DFT results

At the HSE06 hybrid DFT level, a nearest-neighbor Al_{Zr}–Vac_{O} pair in monoclinic ZrO2 in P21/c, No. 14 (charge 0, spin 1/2, on the O site with 3 Zr at a mean 2.09 Å, about C1 symmetry, nucleus: O with 1 Al at 1.92 Å and 2 Zr at 2.04 to 2.07 Å, 3.7 Å from the atom with the most spin) shows a ¹⁷O HFC principal value A_ii (lowest in magnitude) of -9.97 MHz, a ¹⁷O principal hyperfine coupling constant (middle by magnitude) of -10.1 MHz, a ¹⁷O principal hyperfine coupling constant (largest in magnitude) of -16.5 MHz and a core-polarization contribution to the ¹⁷O isotropic hyperfine coupling constant of 1.47 MHz.
At the HSE06 hybrid DFT level, a nearest-neighbor Y_{Al}–O_{i} pair in α-Al2O3 in R-3c, No. 167 (charge -1, spin 1/2, about C1 symmetry, nucleus: O with 2 Al at 1.85 Å, 1 O at 1.86 Å and 1 Y at 2.18 Å, part of the defect, 1.86 Å from the atom with the most spin) (remark: this charge is never the stable one) shows a ¹⁷O HFC principal value A_ii (lowest in magnitude) of -28.7 MHz, a ¹⁷O principal hyperfine coupling constant (middle by magnitude) of -29.2 MHz, a ¹⁷O principal hyperfine coupling constant (largest in magnitude) of -256 MHz and a core-polarization contribution to the ¹⁷O isotropic hyperfine coupling constant of 63.2 MHz.
At the HSE06 hybrid DFT level, C on O's site next to a vacancy of O in HfO2 in Pca21 (charge +3, spin 1/2, on the O site with 3 Hf at a mean 2.10 Å and the O site with 4 Hf at a mean 2.18 Å, about C1 symmetry, nucleus: O with 1 C at 1.40 Å and 3 Hf at 2.07 to 2.61 Å, 1.4 Å from the atom with the most spin) (remark: the electron may be partly the host's own) shows a ¹⁷O HFC principal value A_ii (lowest in magnitude) of 5.08 MHz, a ¹⁷O principal hyperfine coupling constant (middle by magnitude) of 6.84 MHz, a ¹⁷O principal hyperfine coupling constant (largest in magnitude) of -48.9 MHz and a core-polarization contribution to the ¹⁷O isotropic hyperfine coupling constant of 14.3 MHz.
At the HSE06 hybrid DFT level, a Cu_{Hf} center in HfSiO4 in I41/amd, No. 141 (charge +1, spin 2, about C1 symmetry, nucleus: O with 1 Si at 1.62 Å, 1 Cu at 2.06 Å and 1 Hf at 2.17 Å, 2.06 Å from the atom with the most spin) (remark: a lower, rearranged state exists) shows a ¹⁷O HFC principal value A_ii (lowest in magnitude) of -5.02 MHz, a ¹⁷O principal hyperfine coupling constant (middle by magnitude) of -5.11 MHz, a ¹⁷O principal hyperfine coupling constant (largest in magnitude) of -27.7 MHz and a core-polarization contribution to the ¹⁷O isotropic hyperfine coupling constant of 6.12 MHz.